Simulation summary

ωB97M-V//ωB97X-D3(BJ) run on gas-phase dissociative electron attachment e⁻ + WCl5(OSiMe3) → WCl4(OSiMe3)⁻ + Cl (remark: not checked against measurements; far from the other functionals) finished: minimum energy thermochemically required for the reaction at 0 K = -0.90 eV
CCSD(T)//ωB97X-D3(BJ) run on the gas-phase dissociative electron attachment e⁻ + LaCl2(OEt) → LaCl2⁻ + OEt (remark: not checked against measurements; a structure keeps a stray imaginary mode) finished: minimum energy thermochemically required for the reaction at 0 K = 3.63 eV
PBE0-D3(BJ)//ωB97X-D3(BJ) run on e + WOCl4(THF) → WOCl3(THF) + Cl⁻ (dissociative attachment, gas phase), thf: tetrahydrofuran (remark: not checked against measurements) finished: minimum energy thermochemically required for the reaction at 0 K = -0.92 eV
PBE0-D3(BJ)//ωB97X-D3(BJ) run on gas-phase ion-pair formation e⁻ + YCl3(PMe3) → YCl3⁻ + PMe3⁺ + e⁻ (remark: not checked against measurements) finished: minimum energy thermochemically required for the reaction at 0 K = 7.58 eV